compound	space group	theory	occupied Au d-band center [eV]
LaPd5Au2	P4/mmm	r²SCAN	-3.82
PdPtAu	Pmma	r²SCAN	-3.98